Computed values

Ba$_4$SiP$_4$ (P4$_2$/nmc) / r2SCAN+rVV10 / average Ba Bader charge 1.34 e / average Si Bader charge 1.60 e / average P Bader charge -1.73 e
LaIrPt (P$\bar{6}$m2) / r2SCAN / average La Bader charge 1.72 e / average Ir Bader charge -0.82 e / average Pt Bader charge -0.91 e
NbRh4Pt4 (I4/mmm) / r2SCAN / average Nb Bader charge 1.69 e / average Rh Bader charge 0.00 e / average Pt Bader charge -0.43 e
LaFeO3 (Imma) / r2SCAN+U / average La Bader charge 2.15 e / average Fe Bader charge 1.89 e / average O Bader charge -1.35 e
ZnSb (P$\bar{1}$) / r2SCAN+rVV10 / average Zn Bader charge 0.31 e / average Sb Bader charge -0.31 e
Sc4P2SeS (I-4m2) / r2SCAN / average Sc Bader charge 1.67 e / average P Bader charge -1.88 e / average Se Bader charge -1.44 e / average S Bader charge -1.50 e
rhombohedral IrLi2NaCl6 (R3) / r2SCAN / average Na Bader charge 0.88 e / average Li Bader charge 0.92 e / average Ir Bader charge 1.07 e / average Cl Bader charge -0.63 e
Nb$_6$FeCu (I4/mmm) / r2SCAN / average Nb Bader charge 0.26 e / average Fe Bader charge -0.70 e / average Cu Bader charge -0.84 e
elpasolite Cs$_2$KGdCl$_6$ / r2SCAN+rVV10 / average Cs Bader charge 0.90 e / average K Bader charge 0.84 e / average Gd Bader charge 2.09 e / average Cl Bader charge -0.79 e
NbTe$_2$ (R3m) / r2SCAN+rVV10 / average Nb Bader charge 1.21 e / average Te Bader charge -0.61 e
YPS4 (C2/m) / r2SCAN+rVV10 / average Y Bader charge 2.05 e / average P Bader charge 1.59 e / average S Bader charge -0.91 e
TiTaW$_4$ (Cmmm) / r2SCAN / average Ti Bader charge 1.28 e / average Ta Bader charge 0.55 e / average W Bader charge -0.46 e
Sr$_2$Ni$_2$Rh (Immm) / r2SCAN / average Sr Bader charge 1.24 e / average Ni Bader charge -0.66 e / average Rh Bader charge -1.16 e
Ni6ZnAl8 (R-3) / r2SCAN / average Ni Bader charge -2.36 e / average Zn Bader charge 0.13 e / average Al Bader charge 1.75 e
K$_2$AuBr$_7$ (I4/mmm) / r2SCAN+rVV10 / average K Bader charge 0.92 e / average Au Bader charge 0.49 e / average Br Bader charge -0.33 e
Pd$_3$PtSi$_2$ (Pmc2$_1$) / r2SCAN / average Pd Bader charge -0.43 e / average Pt Bader charge -0.66 e / average Si Bader charge 0.98 e